First-principles data

r2SCAN gives Sr2La2O5 (P2_1/m) a crystallographic density Dx of 5.83 g/cm³, a decomposition energy (negative if stable) of 38 meV per atom and a cohesive energy Ec of 6.18 eV/atom.
r2SCAN gives TiWC2 (P6_3/mmc) a bulk modulus B0 of 333 GPa.
r²SCAN+rVV10 gives MgGe2Se5 (C2) a net magnetic moment μ of 0.00 μB/atom.
vdW-DF-cx gives CoPt2Te4 (Fd-3m) an enthalpy of formation of -0.21 eV/atom.
r2SCAN gives Sr6Ni3O10 (Immm) (remark: the magnetic order is undecided) a net magnetic moment μ of 0.11 μB/atom.
r2SCAN gives the (01-11) facet of YZnON (P3m1) (remark: may be polar) a surface energy per unit area of 1.31 J/m2.
r²SCAN+rVV10 gives InAlBi2 (Pna21) a crystallographic density Dx of 6.70 g/cm³, a decomposition energy (negative if stable) of 24 meV per atom, a cohesive energy Ec of 2.87 eV/atom and a DOS at EF of 0.00 per eV per atom.
r²SCAN+rVV10 predicts that Bi2IrO5 (Pbam) has a crystallographic density Dx of 10.67 g/cm³, a decomposition energy (negative if stable) of 76 meV per atom, a cohesive energy Ec of 4.51 eV/atom and a DOS at EF of 0.15 per eV per atom.
r2SCAN predicts that Co2CuGe3 (P6_3cm) (remark: the magnetic order is undecided) has a net magnetic moment μ of 0.00 μB/atom.
HSE06, with r²SCAN's spin-orbit correction gives LiCu3Al4Te8 (P-4) (light: 520, lifetime: 1, gap: HSE06, bands: semilocal) a computed energy gap of the cell's light-absorbing material of 2.21 eV.
r2SCAN predicts that BaTi2Se5 (P-3m1) has a crystallographic density Dx of 5.21 g/cm³, a decomposition energy (negative if stable) of 46 meV per atom, a cohesive energy Ec of 4.55 eV/atom and a DOS at EF of 0.14 per eV per atom.
r2SCAN predicts that MnCoAl (P4mm) has a crystallographic density Dx of 6.37 g/cm³, a decomposition energy (negative if stable) of 40 meV per atom, a cohesive energy Ec of 4.20 eV/atom and a DOS at EF of 0.35 per eV per atom.